Relaxed structures from a DFT study of interstitial Ir in SiC (P63mc); 4H polytype

They can include metastable forms, forms that only their symmetry keeps from distorting, and reference structures, such as a clean host or a free molecule. Many lattices were held, and may come from another functional. Learned potentials proposed many of the starting structures, and made any amorphous part.

A supercell with the defect (80 C, 1 Ir and 80 Si atoms, charge +2, net moment 1 μB), relaxed in HSE06:
161
Lattice="-6.1558 10.6622 0 7.6948 -2.6655 -10.0772 -12.3116 -5.3311 0" pbc="T T T"
Si -3.078 -5.33 -10.071
Si -0.002 -5.334 -10.074
Si -6.157 -0.002 -10.071
Si -7.699 2.663 -10.072
Si -4.622 2.661 -10.075
C -6.153 -5.333 -8.175
C -3.079 -5.327 -8.18
C 4.609 -2.797 -8.245
C -7.694 -2.664 -8.175
C -1.508 -2.658 -8.193
C 1.539 -2.681 -8.189
C -4.477 -2.584 -8.247
C -9.236 -0.006 -8.183
C -6.157 -0.005 -8.179
C -3.063 0.025 -8.194
C -0.014 0.005 -8.192
C 2.999 -0.046 -8.244
C -10.777 2.666 -8.184
C -7.7 2.663 -8.185
C -4.629 2.659 -8.187
C -1.561 2.675 -8.195
C 1.42 2.724 -8.248
C -6.16 5.325 -8.187
C -3.09 5.306 -8.191
C -0.007 5.328 -8.195
Si 4.559 -1.127 -7.666
Si 2.841 1.845 -7.668
Si -3.011 -3.552 -7.554
Si 0.007 -3.566 -7.558
Si -5.905 -3.409 -7.628
Si -1.542 -0.883 -7.558
Si 1.492 -0.916 -7.557
Si -4.585 -0.831 -7.554
Si -9.233 1.777 -7.554
Si -6.162 1.778 -7.554
Si -3.087 1.791 -7.559
Si -0.061 1.773 -7.562
Si -7.693 4.437 -7.555
Si -4.628 4.428 -7.557
Si -1.547 4.441 -7.557
Si 1.518 4.474 -7.56
Si -3.111 7.056 -7.56
Si 0.018 7.076 -7.56
Si -4.602 -6.229 -7.532
Si -7.697 -0.873 -7.531
Ir -7.664 -4.423 -6.844
C -3.056 -3.547 -5.665
C -10.773 -0.888 -5.667
C -4.602 -0.872 -5.663
C -1.539 -0.884 -5.665
C 1.519 -0.9 -5.66
C -12.311 1.78 -5.668
C -9.235 1.777 -5.662
C -6.156 1.78 -5.662
C -3.076 1.785 -5.663
C -0.003 1.779 -5.667
C -10.758 4.439 -5.651
C -7.692 4.441 -5.662
C -4.617 4.442 -5.663
C -1.539 4.445 -5.663
C -6.151 7.103 -5.665
C -3.077 7.106 -5.667
C -7.705 -6.226 -5.634
C -9.246 -3.557 -5.636
C -6.078 -3.508 -5.597
C -7.692 -0.873 -5.649
Si -6.082 -5.346 -4.961
Si -1.52 -2.658 -5.04
Si -7.671 -2.593 -4.96
Si -4.553 -2.627 -5.012
Si -9.237 0.01 -5.033
Si -6.142 0.014 -5.033
Si -3.066 0.015 -5.037
Si -0.013 0.003 -5.034
Si 3.005 -0.041 -4.957
Si -10.766 2.66 -5.034
Si -7.694 2.667 -5.039
Si -4.616 2.669 -5.04
Si -1.544 2.673 -5.038
Si 1.515 2.681 -5.035
Si -9.214 5.338 -5.035
Si -6.153 5.329 -5.041
Si -3.08 5.325 -5.038
Si -0.006 5.33 -5.035
Si -4.621 7.983 -5.034
Si -1.539 7.971 -5.035
C -10.77 -2.667 -3.151
C -9.23 -0.001 -3.151
C -13.851 2.668 -3.152
C -10.772 2.669 -3.152
C -7.697 2.664 -3.154
C -4.618 2.665 -3.151
C -9.233 5.335 -3.153
C -6.156 5.332 -3.152
C -7.686 8.001 -3.157
C -9.242 -5.336 -3.109
C -7.692 -2.662 -3.112
C -4.603 -2.658 -3.137
C -12.308 0.003 -3.146
C -6.153 -0.002 -3.15
C -3.072 0.002 -3.149
C 0 0.002 -3.146
C -1.538 2.668 -3.148
C -12.308 5.331 -3.113
C -3.078 5.33 -3.148
C -4.614 7.994 -3.146
Si -10.784 -4.438 -2.501
Si -7.695 -4.443 -2.496
Si -12.313 -1.775 -2.521
Si -9.239 -1.768 -2.505
Si -6.14 -1.769 -2.504
Si -3.064 -1.777 -2.524
Si -13.851 0.887 -2.522
Si -10.761 0.896 -2.529
Si -7.69 0.891 -2.522
Si -4.614 0.886 -2.531
Si -1.536 0.892 -2.521
Si -15.391 3.541 -2.501
Si -12.308 3.545 -2.506
Si -9.23 3.558 -2.524
Si -6.161 3.555 -2.535
Si -3.08 3.553 -2.529
Si -10.759 6.227 -2.506
Si -7.696 6.226 -2.535
Si -4.617 6.218 -2.523
Si -6.152 8.886 -2.518
C -10.776 -4.439 -0.612
C -12.313 -1.773 -0.619
C -9.237 -1.775 -0.615
C -6.155 -1.78 -0.616
C -13.849 0.884 -0.62
C -10.75 0.902 -0.643
C -7.687 0.89 -0.627
C -4.617 0.874 -0.637
C -1.539 0.889 -0.619
C -15.389 3.549 -0.612
C -12.314 3.548 -0.617
C -3.091 3.545 -0.626
C -9.232 3.56 -0.629
C -6.168 3.558 -0.64
C -13.854 6.217 -0.613
C -10.778 6.217 -0.62
C -7.711 6.229 -0.647
C -4.617 6.216 -0.62
C -9.232 8.867 -0.639
C -6.153 8.886 -0.62
Si -12.28 0.019 -0.056
Si -3.081 -0.031 -0.057
Si -4.641 2.65 -0.05
Si -6.186 5.342 -0.061
Si -9.223 0.003 -0.006
Si -6.158 -0.006 -0.005
Si -10.766 2.673 -0.007
Si -7.702 2.665 -0.01
Si -1.552 2.671 -0.021
Si -9.241 5.333 -0.009
Si -3.08 5.313 -0.021
Si -10.776 7.988 -0.003
Si -7.695 7.995 -0.011
Si -4.618 7.994 0
Si -6.156 10.661 0.001
